{"compound": "ordered SnTe0.5Se0.5", "space_group": "Pmc21", "method": "r2SCAN+rVV10", "hole DOS mass m_dh [m0]": 0.57, "effective density of states for holes at room temperature [per cm³]": 1.1e+19, "valence-band separation E_v1 − E_v2 [eV]": 0.20}
{"compound": "CsPdPS4", "space_group": "I4/mcm", "method": "r2SCAN+rVV10", "average volume per atom [Å^3/atom]": 32}
{"compound": "FrK5F6", "space_group": "C2/m", "method": "r2SCAN", "mean Bader effective charge Q_B of Fr [e]": 0.91, "mean Bader effective charge Q_B of K [e]": 0.87, "mean Bader effective charge Q_B of F [e]": -0.88}
{"compound": "Sr2Au5Al3", "space_group": "Ibam", "method": "r2SCAN", "formation energy from the elements [eV atom⁻¹]": -0.7}
{"compound": "Hf3Sn", "space_group": "I4/mmm", "method": "r2SCAN", "ε″ (interband, 0.5 eV)": 44, "ε″ (interband, 0.75 eV)": 57, "ε″ (interband, 1 eV)": 42, "ε″ (interband, 1.25 eV)": 30, "ε″ (interband, 1.5 eV)": 24, "ε″ (interband, 2 eV)": 17}
{"compound": "SrZr4Se8", "space_group": "R-3m", "method": "HSE06", "calculated band-gap energy [eV]": 0.0}
{"compound": "ScRh2Sb", "space_group": "Fm-3m", "method": "r2SCAN", "average volume per atom [Å^3/atom]": 17}
{"compound": "Nb2Cr", "space_group": "I4/mmm", "method": "r2SCAN", "optical reflectivity R at 450 nm [%]": 59, "optical reflectivity R at 550 nm [%]": 62, "optical reflectivity R at 633 nm [%]": 61, "optical reflectivity R at 650 nm [%]": 61}
{"compound": "ordered KNa0.5Li0.5O", "space_group": "Ibam", "method": "r2SCAN", "mean Bader effective charge Q_B of K [e]": 0.76, "mean Bader effective charge Q_B of Na [e]": 0.82, "mean Bader effective charge Q_B of Li [e]": 0.88, "mean Bader effective charge Q_B of O [e]": -1.61}
{"compound": "Y5Sn2Ge2", "space_group": "Cmce", "method": "r2SCAN", "L*": 71, "CIELAB a*": 1, "b*": 4, "CIELAB chroma C*": 4}
{"compound": "Sc5Mg2Ni2Pd", "space_group": "P4/mbm", "method": "r2SCAN", "distance between the nearest scandium and nickel atoms [Å]": 2.55, "distance between the nearest scandium and palladium atoms [Å]": 2.85, "distance between the nearest magnesium and nickel atoms [Å]": 3.00}
{"compound": "La2Co5B4", "space_group": "Fmmm", "method": "r2SCAN", "saturation magnetisation μ_0M_s [T]": 0.054, "spin polarization P at the Fermi energy [%]": 42}